First-principles data

When the (100) face of CrPSe₃ (C2/m, #12) is calculated with r²SCAN+rVV10, the ionization potential is 4.9 eV.
When FeCo₆Ge₃ (P2₁/m, #11) is calculated with r2SCAN, the density is 8.89 g/cm³, the energy above competing phases is 123 meV/atom, the cohesive energy is 4.47 eV/atom and the states at Fermi level is 0.39 per eV per atom.
We ran r2SCAN on the (001) face of ScRhAl (Pnma, #62) and found that its work function is 3.5 eV.
We ran r2SCAN on Ti₂MoAu (P4/mmm, #123) and found that its energy of formation is -0.4 eV per atom.
When Ca₂Fe₂O₇ (Fd-3m, #227) is calculated with r²SCAN+U, the shear modulus is 84 GPa and the Young's modulus is 211 GPa.
When HgIn₄Te₂Se (Cm, #8) is calculated with r²SCAN+rVV10, the net moment is 0.0 μB per atom.
When the (03-4) face of Pd₁₃B₂ (P-1, #2) is calculated with r2SCAN, the surface energy is 1.8 J/m².
When La₄ZnSe₃ (I4/mmm, #139) is calculated with r²SCAN+rVV10, the shear modulus is 35 GPa and the Young's modulus is 90 GPa.
We ran r²SCAN+DMFT at 600 K with a fixed double counting, paramagnetic on MnFe6Co (R-3m) (double counting: fixed, kelvin: 600) and found that its paramagnet's gap by DMFT is 0.0 eV and its largest instantaneous local moment along one axis by DMFT is 2.97 μB.
We ran r2SCAN on the (001) face of Sr₃W₂O₉ (C2/c, #15) and found that its surface energy is 0.6 J/m².
We ran r2SCAN on the (011) surface of Fe4Ni (Fmmm) and found that its work function is 4.4 eV.
We ran r2SCAN on ikunolite (Bi₄S₃) and found that its shear modulus is 12 GPa and its Young's modulus is 30 GPa.
We ran r2SCAN on the (0001) face of Hf₃Al₄C₆ (R-3m, #166) and found that its work function is 4.2 eV.
When Mg₂ZnAs₂ (P3m1, #156) is calculated with HSE06 with spin-orbit coupling where it matters, at 300 K, the density-of-states mass of the holes in HSE06 is 0.53 mₑ.
We ran r2SCAN on the (001) face of La₄PdCu₃ (Pm, #6) and found that its surface energy is 1.0 J/m².
When Y5Ir3 (P63/mcm) is calculated with r2SCAN, the density is 9.07 g/cm³, the energy above competing phases is 49 meV/atom, the cohesive energy is 6.03 eV/atom and the states at Fermi level is 0.59 per eV per atom.